Task: estimate the ωB97M-V//ωB97X-D3(BJ) result for Cl⁺ fragment ion production via e⁻ + Si<sub>3</sub>Cl<sub>8</sub> → SiCl<sub>3</sub>SiClSiCl<sub>3</sub> + Cl⁺ + 2e⁻ in the gas phase (parent molecule: octachlorotrisilane) (remark: not checked against measurements).
Answer: reaction threshold energy from thermochemistry at 0 K 17.51 eV

Q: What does CCSD(T)//ωB97X-D3(BJ) give for the gas-phase dissociative electron attachment e⁻ + ClO → O⁻ + Cl (remark: not checked against measurements)?
A: The reaction threshold energy from thermochemistry at 0 K is 1.21 eV.

Task: estimate the B2GP-PLYP-D3(BJ)//ωB97X-D3(BJ) result for the gas-phase dissociative ionization e⁻ + AlH(OSiMe3) → Al(OSiMe3)⁺ + H + 2 e⁻ (remark: not checked against measurements).
Answer: reaction threshold energy from thermochemistry at 0 K 9.86 eV

Task: estimate the ωB97M-V//ωB97X-D3(BJ) result for the gas-phase ion-pair formation e⁻ + SiCl3(NHtBu) → SiCl2(NHtBu)⁺ + Cl⁻ + e⁻ (remark: not checked against measurements).
Answer: reaction threshold energy from thermochemistry at 0 K 7.79 eV

Q: What does r2SCAN-D4//ωB97X-D3(BJ) give for the gas-phase dissociative electron attachment e⁻ + SiH2(OiPr) → SiH2 + OiPr⁻ (remark: not checked against measurements)?
A: The reaction threshold energy from thermochemistry at 0 K is 2.25 eV.

Q: What does ωB97M-V//ωB97X-D3(BJ) give for the gas-phase dissociative electron attachment e⁻ + ZrMeF → ZrMe⁻ + F (remark: not checked against measurements; a ground state's spin is unsure)?
A: The reaction threshold energy from thermochemistry at 0 K is 6.03 eV.

Task: estimate the r2SCAN-D4//ωB97X-D3(BJ) result for the gas-phase dissociative ionization e⁻ + TiH2 → TiH + H⁺ + 2 e⁻ (remark: not checked against measurements).
Answer: reaction threshold energy from thermochemistry at 0 K 16.20 eV

Task: estimate the PBE0-D3(BJ)//ωB97X-D3(BJ) result for the gas-phase ion-pair formation e⁻ + CuCp(py) → Cu(py)⁺ + Cp⁻ + e⁻ (py: pyridine) (remark: not checked against measurements).
Answer: reaction threshold energy from thermochemistry at 0 K 6.93 eV

Q: What does B2GP-PLYP-D3(BJ)//ωB97X-D3(BJ) give for the gas-phase dissociative ionization e⁻ + AsMe2(NHMe) → AsMe(NHMe) + CH3⁺ + 2 e⁻ (remark: not checked against measurements)?
A: The reaction threshold energy from thermochemistry at 0 K is 12.29 eV.

Q: What does ωB97M-V//ωB97X-D3(BJ) give for S⁺ fragment ion production via e⁻ + OsS<sub>3</sub> → OsS<sub>2</sub> + S⁺ + 2e⁻ in the gas phase (remark: not checked against measurements)?
A: The reaction threshold energy from thermochemistry at 0 K is 15.06 eV.

Task: estimate the PBE0-D3(BJ)//ωB97X-D3(BJ) result for the gas-phase dissociative electron attachment e⁻ + CH2OMe → CH3OCH⁻ + H (parent molecule: methoxymethyl radical) (remark: not checked against measurements).
Answer: reaction threshold energy from thermochemistry at 0 K 3.77 eV

Task: estimate the CCSD(T)//ωB97X-D3(BJ) result for the gas-phase dissociative electron attachment e⁻ + SiMe(OH)3 → Si(OH)3 + CH3⁻ (remark: not checked against measurements).
Answer: reaction threshold energy from thermochemistry at 0 K 4.10 eV

Q: What does CCSD(T)//ωB97X-D3(BJ) give for dissociative electron capture by gaseous Sn(SH)<sub>4</sub> to form the Sn(SH)<sub>3</sub>⁻ anion and neutral SH (remark: not checked against measurements)?
A: The reaction threshold energy from thermochemistry at 0 K is -0.29 eV.

Task: estimate the PBE0-D3(BJ)//ωB97X-D3(BJ) result for dissociative ionization of gas-phase BCl<sub>3</sub>(NH<sub>3</sub>) by electron impact to give BCl<sub>2</sub>(NH<sub>3</sub>)⁺ + Cl + 2e⁻ (remark: not checked against measurements).
Answer: reaction threshold energy from thermochemistry at 0 K 10.53 eV

Task: estimate the r2SCAN-D4//ωB97X-D3(BJ) result for O⁺ fragment ion production via e⁻ + TiOF → TiF + O⁺ + 2e⁻ in the gas phase (remark: not checked against measurements; an electronic state is unsure).
Answer: reaction threshold energy from thermochemistry at 0 K 20.61 eV

Task: estimate the PBE0-D3(BJ)//ωB97X-D3(BJ) result for dissociative ionization of gas-phase CF<sub>2</sub>Cl by electron impact to give CFCl⁺ + F + 2e⁻ (remark: not checked against measurements).
Answer: reaction threshold energy from thermochemistry at 0 K 14.07 eV

Task: estimate the PBE0-D3(BJ)//ωB97X-D3(BJ) result for the gas-phase ion-pair formation e⁻ + Ru(acac)2(CO)2 → Ru(acac)2(CO)⁻ + CO⁺ + e⁻ (acac: acetylacetonato) (remark: not checked against measurements).
Answer: reaction threshold energy from thermochemistry at 0 K 14.70 eV

Q: What does ωB97M-V//ωB97X-D3(BJ) give for the gas-phase ion-pair formation e⁻ + TiF4(py) → TiF4⁻ + pyridine⁺ + e⁻ (py: pyridine) (remark: not checked against measurements)?
A: The reaction threshold energy from thermochemistry at 0 K is 8.20 eV.

Q: What does PBE0-D3(BJ)//ωB97X-D3(BJ) give for the gas-phase dissociative electron attachment e⁻ + Al(OAc) → Al⁻ + OAc (remark: not checked against measurements)?
A: The reaction threshold energy from thermochemistry at 0 K is 4.61 eV.

Q: What does B2GP-PLYP-D3(BJ)//ωB97X-D3(BJ) give for the gas-phase ion-pair formation e⁻ + Ru(Me-amd)2 → Ru(Me-amd)⁺ + Me-amd⁻ + e⁻ (Me-amd: N,N'-dimethylacetamidinato) (remark: not checked against measurements)?
A: The reaction threshold energy from thermochemistry at 0 K is 8.64 eV.

Q: What does PBE0-D3(BJ)//ωB97X-D3(BJ) give for the gas-phase dissociative electron attachment e⁻ + Ga(Me-amd) → Ga + Me-amd⁻ (Me-amd: N,N'-dimethylacetamidinato) (remark: not checked against measurements)?
A: The reaction threshold energy from thermochemistry at 0 K is 1.99 eV.

Task: estimate the r2SCAN-D4//ωB97X-D3(BJ) result for the gas-phase dissociative ionization e⁻ + CNMe → CH2NC⁺ + H + 2 e⁻ (parent molecule: methyl isocyanide).
Answer: reaction threshold energy from thermochemistry at 0 K 13.41 eV

Task: estimate the ωB97M-V//ωB97X-D3(BJ) result for the gas-phase dissociative electron attachment e⁻ + TaCl4(OEt) → TaCl4⁻ + OEt (remark: not checked against measurements; a ground state's spin is unsure; a structure keeps a stray imaginary mode).
Answer: reaction threshold energy from thermochemistry at 0 K 2.05 eV

Q: What does CCSD(T)//ωB97X-D3(BJ) give for the reaction MoF<sub>3</sub>Cl<sub>2</sub>(g) + e⁻ → MoF<sub>3</sub>Cl⁻(g) + Cl(g) (remark: not checked against measurements; some of this molecule's thresholds have a large triples correction)?
A: The reaction threshold energy from thermochemistry at 0 K is -0.13 eV.